DFT results

## hexagonal BaSi2 (P6/mmm, hexagonal), ε_[11-20] = +0.5%, uniaxial
DFT-PBEsol results
theoretical band-gap energy: 0.00 eV
experimental value: unstrained BaSi2 (phase not stated): band gap = 1.3 eV (indirect, approximate)

## orthorhombic Pb3O4 (Pbam, orthorhombic), +1.5% equibiaxial strain in (100)
AK13 results
theoretical band-gap energy: 1.61 eV
experimental value: unstrained Pb3O4 (red lead, P42/mbc): band gap = 2.14 eV

## rhombohedral In5Ga2P5As2 (R3m, rhombohedral), external pressure of 3 GPa
GW (G0W0 from PBE) results
theoretical band-gap energy: 1.03 eV

## trigonal Mg2Ga2S3Te2 (P-3m1, trigonal)
HSE06+D3 results
theoretical band-gap energy: 2.11 eV

## rhombohedral CsAuF6 (R-3m, rhombohedral)
r2SCAN+SOC results
theoretical band-gap energy: 2.79 eV

## YIn2Te2S2 (Cm), on the lattice of ScIn2Te2S2
hybrid DFT (HSE06) results
theoretical band-gap energy: 0.00 eV

## Hf2Mn (I4/mmm), on the lattice of Ta2Mn
PBEsol+DMFT results
theoretical band-gap energy: 0.00 eV

## rhombohedral InAl2BSb4 (R3m, rhombohedral)
hybrid DFT (HSE06) results
theoretical band-gap energy: 0.00 eV